Calculated properties

1. zero-bias MIM junction of FE Hf0.5Zr0.5O2(001) (Pca2_1) with Zr(0001) on both sides, 8 cation planes thick, ordered alloy, hcp Zr strained to fit the film, abrupt single-domain model, polarization counted from cubic fluorite, at the interface that the polarization points away from: r2SCAN+rVV10 (remark: not checked against measurements; the electrode is strained by up to 6.6%; an electrode reconstructed) interfacial O–Zr contact density (O in the film, Zr in the electrode) 25.2 per nm², d_min(O_film–Zr_electrode) 2.14 Å, ⟨d⟩ of O(film)–Zr(electrode) contacts 2.30 Å, interfacial Hf–Zr contact density (Hf in the film, Zr in the electrode) 13.9 per nm², d_min(Hf_film–Zr_electrode) 3.06 Å, ⟨d⟩ of Hf(film)–Zr(electrode) contacts 3.44 Å
2. an O vacancy near the interface of amorphous HfO2 on amorphous InGaZn4O7, 0.9 Å into the amorphous InGaZn4O7 from interface 2, total charge 0, reaction: the O vacancy + H2 → 2 H on its cations: hybrid DFT (HSE06) (remark: one path at one site in one model; an end point may not be fully relaxed; not checked against measurements) initial-state energy relative to the isolated neutral site and gas-phase H2 0.77 eV, EFS relative to neutral site + H2(g) 0.35 eV
3. bare TiN(100), ordered monolayer of the phosphonic acid C11H25O3P (R-PO(OH)2 → RPO3H* + ½ H2, R = undecyl), 4.48 molecules per nm², 2 per cell: optB88-vdW on rev-vdW-DF2 geometries (remark: not checked against measurements; noisy by about 0.05 eV) bare-substrate work function 3.18 eV
4. amorphous InGaZnO4, O atom (bonded to 1 In and 2 Ga; 3.14 Å from the defect) at an O vacancy (charge +2; the missing O was bonded to 3 In and 1 Ga; nearest metals Ga at 2.1 Å, In at 2.3 Å, In at 2.4 Å, In at 2.5 Å and Zn at 3.1 Å): HSE06 on r2SCAN geometries (remark: such values missed their lab check; a learned potential made the glass; includes a lasting rearrangement of the glass) ¹⁷O NMR quadrupolar coupling parameter C_Q 5.21 MHz
5. Zn and Ti co-doped wurtzite GaN (16.7% and 16.7% of cation sites, respectively), film orientation (0001), -2% biaxial strain, Ga32Zn8Ti8N48 simulation cell, one quasi-random structure: DFT-PBEsol (remark: the same calculation in r2SCAN+rVV10 missed its lab check) εxx^∞ (x ⊥ c) 6.72, ion-clamped dielectric constant parallel to c 7.07
6. PO* on Ru(10-15): r2SCAN+rVV10//rev-vdW-DF2 (remark: the same calculation in rev-vdW-DF2 missed its lab check) formation energy relative to H2O(g), PH3(g) and H2(g) -3.02 eV
7. isolated neutral Na–Bi atom pair, lowest state found, E_int/Vnn, with Vnn the nuclear repulsion energy: scalar-relativistic r2SCAN (remark: not checked against measurements; lacks spin-orbit coupling, which matters here) screening function at r = 2.6 Å -0.000167
8. trigonal Ta2N [#162], silicon interstitial (Si_i): DFT (r2SCAN) (remark: not checked against measurements; it pushes an atom of N off its site) impurity formation energy of Si with μ_Si = E_bulk(Si) 4.32 eV
9. SiH2Cl adsorbed on the Mo-precovered (19.4 nm⁻²), Si-terminated (112) surface of tetragonal MoSi2, A = 1.24 nm²: optB88-vdW//rev-vdW-DF2 (remark: the same calculation in rev-vdW-DF2 missed its lab check on clean surfaces; an adsorbed state may be short-lived) formation energy relative to SiH4(g), HCl(g) and H2(g) -3.13 eV
10. the reaction H2* + Br* → HBr* + H* on W(110): rev-vdW-DF2 (remark: not checked against measurements) surface reaction energy ΔE, each adsorbate in its own cell 1.47 eV
11. Ta3B2 [P4/mbm], averaged over orientations, single crystal with fully diffuse surfaces: PBEsol + a Boltzmann size-effect model (remark: not checked against measurements; its bulk resistivity comes from a calculation that missed its lab check) thin-film resistivity at 295 K and 5 nm thickness 22.8 μΩ·cm, thin-film resistivity at 295 K and 10 nm thickness 16.2 μΩ·cm, thin-film resistivity at 295 K and 20 nm thickness 12.6 μΩ·cm, thin-film resistivity at 295 K and 50 nm thickness 10.3 μΩ·cm
12. a-In–Ga–Zn–O with cation ratio In:Ga:Zn = 2:1:1, H atom (neighbours Ga at 1.56 Å (which has 3 O), Zn at 1.88 Å (3 O); nearest O at 2.67 and 2.69 Å; H at 2.16 Å) at an O vacancy holding two H (charge 0; as two H on metals; the missing O was bonded to 2 Ga and 1 Zn; nearest metals Ga at 1.9 Å, Zn at 1.9 Å, Ga at 2.2 Å, Ga at 2.8 Å and In at 3.6 Å): HSE06 on r2SCAN geometries (remark: such values missed their lab check, which had only other elements; a learned potential made the glass; includes a lasting rearrangement of the glass) ²H quadrupole coupling constant C_Q 0.080 MHz, EFG asymmetry parameter η 0.29
13. amorphous indium zinc oxide (1:5 In:Zn) with one O replaced by F, EF − E_CBM = 0, vs. ½F2 and ½O2: DFT (r2SCAN) (remark: a learned potential made the glass; not checked against measurements; some of its traps are shallow in r2SCAN, and may ionise in a larger cell) formation energy standard deviation among defect sites, charge -1 0.47 eV
14. Pca2_1 Hf0.5Zr0.5O2 (010) slab in vacuum (6 cation layers), polar axis along c, alternating Hf and Zr planes, 3 H2O adsorbed per 27 Å² surface cell on each side: one-shot HSE06 on r2SCAN+rVV10 orbitals and geometries (remark: not checked against measurements; some molecules are loosely bound and turn easily; sensitive to the arrangement of H) ionisation energy minus that of the adsorbate-free film (taken from the bulk valence band edge, mean of both sides) -1.40 eV
15. a-Al2O3 with OH coverage of 7.2 nm⁻², surface Al atom (bonded to 5 O, and to N of the adsorbate; 1.9 Å below the adsorbate-free surface's top heavy atom) beside intact adsorbed HNEtMe, θ = 0.90 nm⁻²: r2SCAN+rVV10 (remark: one small patch, and a learned potential made the glass; the surface is metastable, as it has a lower form) shortest Al-O bond distance 1.83 Å, largest bond length d(Al–O) 2.15 Å, Al–N bond length to the adsorbate 2.04 Å
16. orthorhombic BaPd4B [#62], r2SCAN-optimized geometry with lattice parameters b < a < c: DFT-PBEsol average Fermi velocity 4.73 ×10⁵ m/s